Computed values

Calculations on HfZn2Ga (P4/mmm) with r2SCAN+rVV10 yield a ratio of the second-greatest to the greatest of the three principal plasma energies of 1, a share of sunlight that a flat surface absorbs of 46 %, a transmittance of daylight through a film 10 nm thick of 22 %, a plasmonic quality −ε1/ε2 at 633 nm of 0.00, a reflectance at 633 nm of 42 % and a contrast of the reflectance between polarisations at 633 nm of 4 points.
With Boltzmann equation in r2SCAN, we obtain for rhombohedral CdInPSe (R3m) a share of the lattice thermal conductivity that is tunnelling between modes at 300 K by the Boltzmann equation in r2SCAN of 0.00 %, a ratio of the best direction's lattice thermal conductivity to the worst's at 300 K by the Boltzmann equation in r2SCAN of 1.14, a lattice thermal conductivity in its worst direction at 300 K by the Boltzmann equation in r2SCAN of 9.68 W/(m K), a mean width of the phonons, as a share of their frequency, at 300 K by the Boltzmann equation in r2SCAN of 1.40 % and a mean lattice thermal conductivity in r2SCAN at 300 K of 10.6 W/(m K).
With r²SCAN, we obtain for the (112) face of orthorhombic ZrCoGe (Pnma) a work function of 4.13 eV.
Calculations on trigonal CdZn3O4 (P3m1) with r2SCANh, of the electrons alone, at long wavelengths yield a birefringence of 0.053 and a refractive index of 2.109.
Calculations on CdGeP2 chalcopyrite (temperature: 300, bands: hse06, carriers: holes, doping: 19) with r2SCAN's bands fitted to HSE06's (with spin-orbit coupling) yield a band gap of the bands used, in HSE06 with spin-orbit coupling of 1.68 eV.
Calculations on Dy9Al5S21 (R3) with HSE06, without spin-orbit coupling (remark: 4f levels left out) yield a calculated band gap in the photodiode of 3.31 eV.
Calculations on monoclinic Na2MnGeO4 (Pc) with r²SCAN yield an energy of formation of -1.95 eV/atom.
Calculations on K2PdS2 (Immm) with HSE06, on the structure from r2SCAN+rVV10 yield an electronic permittivity in HSE06 of 4.96.
Calculations on AgInTeSe (Cc) with phonons at Γ and the response to a field (r2SCAN+rVV10) yield a static permittivity, as AMSET was given it of 11.9 and a polar phonon's effective energy of 21 meV.
With HSE06, we obtain for scheelite-type GdVO4 a calculated band gap of 4.46 eV.
With r²SCAN, we obtain for Hf2TiC3 (P-3m1) a density of 10.38 g/cm³, an energy above competing phases of 39 meV/atom and a states at Fermi level of 0.12 per eV per atom.
With r2SCAN+U, we obtain for GdFeO3-type BiMnO3 a largest atomic moment of 3.41 μB, a magnetisation of 0.77 T and a lead of parallel spins over the best other order of 22 meV per magnetic atom. When BiMnO3 (monoclinic perovskite, C2) is measured, the ordered moment is 3.2 μB (for Mn, 20 K, neutron powder diffraction). When BiMnO3 (monoclinic perovskite, C2/c) is measured, the saturation moment per atom is 0.72 μB.
Calculations on monoclinic Gd2W4O15 (P2_1/c) with r2SCAN+U with the gap of HSE06, with independent particles yield a film's extinction coefficient k at 193 nm of 0.68 and a film's refractive index n at 193 nm of 2.69.
With phonons alone in r2SCAN, at 300 K, we obtain for hexagonal LaCuSi (P6_3/mmc) a mean free path of electrons at 300 K in r2SCAN, with any correction for spin-orbit coupling of 9.2 nm and a phonon-limited resistivity at 300 K of 49.10 μΩ cm.
Calculations on trigonal Sc2NbN3 (P-3m1) with r²SCAN yield a density of 5.64 g/cm³, an energy above competing phases of 81 meV/atom, a cohesive energy of 6.70 eV/atom and a states at Fermi level of 0.21 per eV per atom.
With r²SCAN, we obtain for trigonal Sc2TeO6 (P321) a lattice thermal conductivity along a at 300 K by the Boltzmann equation in r2SCAN of 6.92 W/(m K), a lattice thermal conductivity along b at 300 K by the Boltzmann equation in r2SCAN of 6.92 W/(m K), a lattice thermal conductivity along c at 300 K by the Boltzmann equation in r2SCAN of 7.89 W/(m K), a free path beyond which half of the heat is carried at 300 K by the Boltzmann equation in r2SCAN of 63.1 nm, a mean lattice thermal conductivity with one isotope of each element at 300 K by the Boltzmann equation in r2SCAN of 7.32 W/(m K) and a share of the heat-carrying phonons' scattering that is by four-phonon collisions at 300 K by the Boltzmann equation in r2SCAN of 2.1 %.
With r²SCAN, we obtain for tetragonal BaCdPF (P4/nmm) a bulk modulus of 53 GPa.
With strained cells' levels (r2SCAN, without spin-orbit coupling), we obtain for orthorhombic GeTe (Pnma) a holes' deformation potential of 3.6 eV.
Calculations on monoclinic Gd3As2Te (C2/m) (temperature: 300) with Boltzmann equation in r2SCAN yield a mean width of the phonons, as a share of their frequency, at 300 K by the Boltzmann equation in r2SCAN of 0.68 % and a share of the lattice thermal conductivity that is tunnelling between modes at 300 K by the Boltzmann equation in r2SCAN of 1.77 %.
Calculations on tetragonal PrVO4 (I4_1/amd) with r2SCAN+rVV10 yield a bulk modulus of 129 GPa.
Calculations on orthorhombic perovskite NdScO3 with r²SCAN yield a lattice thermal conductivity along a at 300 K by the Boltzmann equation in r2SCAN of 4.96 W/(m K), a lattice thermal conductivity along b at 300 K by the Boltzmann equation in r2SCAN of 5.09 W/(m K), a lattice thermal conductivity along c at 300 K by the Boltzmann equation in r2SCAN of 5.58 W/(m K), a free path beyond which half of the heat is carried at 300 K by the Boltzmann equation in r2SCAN of 77.0 nm, a mean lattice thermal conductivity with one isotope of each element at 300 K by the Boltzmann equation in r2SCAN of 5.25 W/(m K) and a share of the heat-carrying phonons' scattering that is by four-phonon collisions at 300 K by the Boltzmann equation in r2SCAN of 9.6 %.
Calculations on orthorhombic VO (Pmmn) with r2SCAN+DMFT at 600 K with no U on the anions yield a photon energy at which an insulator's absorption reaches 5 per μm by DMFT of 2.4 eV, a solar absorptance of an insulator's 200 nm film by DMFT of 25 %, an absorption coefficient at 633 nm by DMFT of 1.0 per μm, a reflectance at 633 nm by DMFT of 20 % and a gap of the paramagnet in DMFT's optics of 2.0 eV.
Calculations on LuMoO4 (I41/a) with r²SCAN yield a net moment of 0.00 μB/atom.
Calculations on hexagonal Sc10Tl3Sb3 (P-62m) with r²SCAN yield a volume of 23.4 Å³/atom.
Calculations on TiSeBr (P21/m) with r2SCAN+D4 yield a largest atomic moment of 0.74 μB, a magnetisation of 0.00 T, a size of the spin polarisation at Fermi level of 0.00 % and a lead of parallel spins over the best other order of -19 meV per magnetic atom.
With r²SCAN, we obtain for trigonal Sr6RhPt (P-31c) a volume of 41.7 Å³/atom.
With PBEsol, with HSE06's band energies, we obtain for tetragonal ZnAl2GeN4 (I-42m) an acoustic phonons' share of the electrons' resistance, to the nearest 5% of 15 %, a momentum relaxation time of electrons of 160 fs, an electron mobility from full matrix elements, along the best axis of 980 cm²/(V s), a size of the Seebeck coefficient with 10¹⁸ electrons per cm³, by that model of 290 μV/K, an electrons' density-of-states mass on HSE06's bands of 0.29 mₑ and an acoustic phonons' share of the holes' resistance, to the nearest 5% of 30 %.
Calculations on orthorhombic Cd4Ge2O7(O3) (Imm2) (temperature: 300) with Boltzmann equation in PET-MAD, on a structure that the potential relaxed and DFT didn't yield a mean lattice thermal conductivity at 300 K by the Boltzmann equation in a learned potential of 1.04 W/(m K), a lattice thermal conductivity in its best direction at 300 K by the Boltzmann equation in a learned potential of 1.16 W/(m K), a lattice thermal conductivity in its worst direction at 300 K by the Boltzmann equation in a learned potential of 0.84 W/(m K), a ratio of the best direction's lattice thermal conductivity to the worst's at 300 K by the Boltzmann equation in a learned potential of 1.38, a mean lattice thermal conductivity with one isotope of each element at 300 K by the Boltzmann equation in a learned potential of 1.04 W/(m K) and a mean width of the phonons, as a share of their frequency, at 300 K by the Boltzmann equation in a learned potential of 7.67 %.
With r2SCAN+DMFT at 600 K with a fixed double counting, we obtain for triclinic Mn2Fe5 (P-1) a resistivity's change with a tenth of the assumed scattering rate of 6 %, a paramagnet's power factor at 600 K by DMFT of 0.0 μW/(cm K²) and a paramagnet's electronic thermal conductivity at 600 K by DMFT of 16.2 W/(m K).
With Meep, on r2SCAN+U, we obtain for VMo2O6 (P42/mnm) a wire-grid extinction ratio at 193 nm of 39.0 dB and a wire-grid transmittance at 193 nm of 28 %.
Calculations on aluminate sodalite Ca4Al6O12Te (temperature: 300) with PBEsol yield a share of the heat-carrying phonons' scattering that is by four-phonon collisions at 300 K by the Boltzmann equation in PBEsol of 18.1 %.
Calculations on CaLaGa3OS6 (P21) with r2SCAN+rVV10 yield a shear modulus of 32 GPa and a Young's modulus of 82 GPa.